DFT results

r²SCAN + transition-state theory gives H interstitial defect in amorphous In2O3 (remark: a learned potential made the glass; the activation energy is too high, to judge by measurements) an inter-sample standard deviation of the diffusivity activation energy, charge state +1, between 100 and 400 °C of 0.13 eV.

DD-PBE0 + transition-state theory with r²SCAN prefactors gives interstitial hydrogen in amorphous indium gallium zinc oxide (In:Ga:Zn = 3:1:1) (remark: a learned potential made the glass; the activation energy is too high, to judge by measurements) an inter-sample standard deviation of the diffusivity activation energy, charge state +1, between 100 and 400 °C of 0.13 eV.

HSE06 (relaxed in HSE06) + transition-state theory with r²SCAN prefactors gives oxygen vacancy (V_O) in low-density amorphous InGaZnO4 (ρ = 4.75 g/cm³) (remark: a learned potential made the glass; not checked against measurements) an inter-sample standard deviation of the diffusivity activation energy, charge state +2, between 100 and 400 °C of 0.13 eV.

HSE06 (relaxed in HSE06) + transition-state theory with r²SCAN prefactors predicts that interstitial hydrogen in amorphous indium gallium zinc oxide (In:Ga:Zn = 4:1:1) (remark: a learned potential made the glass; the activation energy is too high, to judge by measurements) has an inter-sample standard deviation of the diffusivity activation energy, charge state +1, between 100 and 400 °C of 0.18 eV.

HSE06 + transition-state theory with r²SCAN prefactors gives interstitial H in amorphous In-Ga oxide (In:Ga = 1:2) (remark: a learned potential made the glass; the activation energy is too high, to judge by measurements) an inter-sample standard deviation of the diffusivity activation energy, charge state +1, between 100 and 400 °C of 0.18 eV.

DD-PBE0 + transition-state theory with r²SCAN prefactors gives an O vacancy in amorphous In-Ga-Zn oxide (In:Ga:Zn = 5:1:6) (remark: a learned potential made the glass; not checked against measurements) an inter-sample standard deviation of the diffusivity activation energy, charge state +2, between 100 and 400 °C of 0.23 eV.

r²SCAN + transition-state theory predicts that interstitial hydrogen in amorphous indium gallium zinc oxide (In:Ga:Zn = 5:1:3) (remark: a learned potential made the glass; the activation energy is too high, to judge by measurements) has an inter-sample standard deviation of the diffusivity activation energy, charge state +1, between 100 and 400 °C of 0.24 eV.

r²SCAN + transition-state theory gives oxygen vacancy point defect in non-crystalline Ga2O3 (remark: a learned potential made the glass; not checked against measurements) an inter-sample standard deviation of the diffusivity activation energy, charge state +2, between 100 and 400 °C of 0.25 eV.